Computed values

- FePdNiPt (P4/mmm, No. 123), +2.4% equibiaxial strain in (001): MACE-MPA-0 (machine-learned potential) volume 14.0 Å3/atom
- ordered Mg0.5Zn0.5O (P3m1, No. 156): GGA-PBEsol (remark: without LO-TO splitting) highest-frequency Γ mode without LO–TO splitting 535 cm-1